Computed values

SiF2(CH3)2 adsorbed on the Ru(0001) surface | detailed balance with unit sticking on rev-vdW-DF2 (remark: this method missed its lab check on binding energies) | log10(k_d/s⁻¹) for desorption at 200 °C: 12.0 | log10(k_d/s⁻¹) for desorption at 300 °C: 12.6 | log10(k_d/s⁻¹) for desorption at 400 °C: 13.0
SiH2I2* on Si-terminated t-WSi2(112) | detailed balance with unit sticking on optB88-vdW//rev-vdW-DF2 (remark: the same calculation in rev-vdW-DF2 missed its lab check on binding energies) | log10(k_d/s⁻¹) for desorption at 200 °C: 9.9 | log10(k_d/s⁻¹) for desorption at 300 °C: 11.0 | log10(k_d/s⁻¹) for desorption at 400 °C: 11.8
AlH2I* on Al/Sc-terminated Al3Sc(111) | detailed balance with unit sticking on optB88-vdW//rev-vdW-DF2 (remark: the same calculation in rev-vdW-DF2 missed its lab check on binding energies; some starts fell apart, so it may be short-lived) | log10(k_d/s⁻¹) for desorption at 200 °C: -2.7 | log10(k_d/s⁻¹) for desorption at 300 °C: 0.7 | log10(k_d/s⁻¹) for desorption at 400 °C: 3.0
cyclo[CH2CH2CH2CH2CH2CH2] adsorbed on W(110) | detailed balance with unit sticking on rev-vdW-DF2 (remark: this method missed its lab check on binding energies) | log10(k_d/s⁻¹) for desorption at 200 °C: 8.5 | log10(k_d/s⁻¹) for desorption at 300 °C: 9.7 | log10(k_d/s⁻¹) for desorption at 400 °C: 10.4
C2H4 adsorbed on Ir(211) | detailed balance with unit sticking on optB88-vdW//rev-vdW-DF2 (remark: the same calculation in rev-vdW-DF2 missed its lab check on binding energies) | log10(k_d/s⁻¹) for desorption at 200 °C: -3.6 | log10(k_d/s⁻¹) for desorption at 300 °C: -0.1 | log10(k_d/s⁻¹) for desorption at 400 °C: 2.3
MoF3 adsorbed on Mo(321) | detailed balance with unit sticking on optB88-vdW//rev-vdW-DF2 (remark: the same calculation in rev-vdW-DF2 missed its lab check on binding energies; some starts fell apart, so it may be short-lived) | log10(k_d/s⁻¹) for desorption at 200 °C: -35.6 | log10(k_d/s⁻¹) for desorption at 300 °C: -26.3 | log10(k_d/s⁻¹) for desorption at 400 °C: -19.8
Mo(N(CH3)2)4 adsorbed on Si-terminated tetragonal MoSi2(112) | detailed balance with unit sticking on r2SCAN+rVV10//rev-vdW-DF2 (remark: the same calculation in rev-vdW-DF2 missed its lab check on binding energies; some starts fell apart, so it may be short-lived) | log10(k_d/s⁻¹) for desorption at 200 °C: 0.5 | log10(k_d/s⁻¹) for desorption at 300 °C: 3.8 | log10(k_d/s⁻¹) for desorption at 400 °C: 6.1
MoO2I* on Si-terminated Mo5Si3(110) | detailed balance with unit sticking on rev-vdW-DF2 (remark: this method missed its lab check on binding energies) | log10(k_d/s⁻¹) for desorption at 200 °C: -28.3 | log10(k_d/s⁻¹) for desorption at 300 °C: -20.0 | log10(k_d/s⁻¹) for desorption at 400 °C: -14.1
CH2CO on MnP-type RhSi(011), Si-terminated, in the b < a < c axis setting | detailed balance with unit sticking on r2SCAN+rVV10//rev-vdW-DF2 (remark: the same calculation in rev-vdW-DF2 missed its lab check on binding energies) | log10(k_d/s⁻¹) for desorption at 200 °C: -1.6 | log10(k_d/s⁻¹) for desorption at 300 °C: 1.8 | log10(k_d/s⁻¹) for desorption at 400 °C: 4.2
adsorbed SiBr3Cl on Si-terminated C54-TiSi2(111) | detailed balance with unit sticking on rev-vdW-DF2 (remark: this method missed its lab check on binding energies) | log10(k_d/s⁻¹) for desorption at 200 °C: 12.6 | log10(k_d/s⁻¹) for desorption at 300 °C: 13.3 | log10(k_d/s⁻¹) for desorption at 400 °C: 13.7
Si-terminated IrSi(011) slab (axes b < a < c) carrying adsorbed H2 | detailed balance with unit sticking on r2SCAN+rVV10//rev-vdW-DF2 (remark: the same calculation in rev-vdW-DF2 missed its lab check on binding energies) | log10(k_d/s⁻¹) for desorption at 200 °C: 11.6 | log10(k_d/s⁻¹) for desorption at 300 °C: 11.6 | log10(k_d/s⁻¹) for desorption at 400 °C: 11.5
AlH2(CH3)* on Al/Co-terminated CoAl(110) | detailed balance with unit sticking on optB88-vdW//rev-vdW-DF2 (remark: the same calculation in rev-vdW-DF2 missed its lab check on binding energies) | log10(k_d/s⁻¹) for desorption at 200 °C: -20.4 | log10(k_d/s⁻¹) for desorption at 300 °C: -14.0 | log10(k_d/s⁻¹) for desorption at 400 °C: -9.6